Relaxed structures from a DFT study of the gas-phase ligand exchange AlH(C2H5)2 + AlH3 → AlH2(C2H5) + AlH2(C2H5)

They can include metastable forms and fragments. Learned potentials proposed many of the starting structures.

The products' complex (2 Al, 4 C and 14 H atoms, singlet), relaxed in ωB97X-D3(BJ):
20
pbc="F F F"
Al -0.784 0.907 -0.497
C -2.013 1.783 0.736
H -1.837 2.874 0.687
H -3.043 1.645 0.357
C -1.912 1.294 2.19
H -0.902 1.453 2.602
H -2.118 0.214 2.27
H -2.622 1.812 2.857
C 2.016 -1.781 -0.736
H 3.046 -1.637 -0.36
H 1.844 -2.872 -0.682
C 1.909 -1.298 -2.191
H 0.899 -1.463 -2.6
H 2.619 -1.814 -2.858
H 2.109 -0.217 -2.276
H -0.798 -0.811 -0.219
Al 0.786 -0.905 0.498
H -0.623 1.168 -2.048
H 0.626 -1.166 2.049
H 0.8 0.814 0.22

The reactants' complex (2 Al, 4 C and 14 H atoms, singlet), relaxed in ωB97X-D3(BJ):
20
pbc="F F F"
Al -0.075 0.336 -0.063
C -1.336 0.653 -1.517
H -0.859 1.33 -2.249
H -2.191 1.228 -1.115
C -1.839 -0.616 -2.222
H -1.01 -1.191 -2.664
H -2.549 -0.392 -3.036
H -2.353 -1.293 -1.52
C 0.816 1.621 1.103
H 0.043 2.241 1.593
H 1.385 2.326 0.469
C 1.741 0.998 2.161
H 2.543 0.4 1.698
H 1.19 0.319 2.832
H 2.227 1.759 2.795
H 1.103 -0.866 -0.585
Al 0.503 -2.156 0.385
H 1.52 -2.46 1.554
H -0.196 -3.232 -0.535
H -0.663 -1.004 0.916

An intermediate (2 Al, 4 C and 14 H atoms, singlet), relaxed in ωB97X-D3(BJ):
20
pbc="F F F"
Al 1.051 -0.582 0.086
C -0.063 1.246 0.259
H -1.137 1.528 0.296
H 0.034 1.144 -0.842
C 0.792 2.428 0.749
H 1.865 2.229 0.611
H 0.638 2.611 1.823
H 0.549 3.358 0.21
C 0.449 -1.615 -1.458
H 0.926 -2.612 -1.425
H 0.85 -1.14 -2.374
C -1.076 -1.765 -1.566
H -1.582 -0.786 -1.618
H -1.495 -2.286 -0.689
H -1.384 -2.333 -2.46
H 2.55 -0.198 0.415
Al -0.757 -0.027 1.816
H 0.356 -1.301 1.505
H -2.204 -0.578 1.491
H -0.363 0.681 3.173
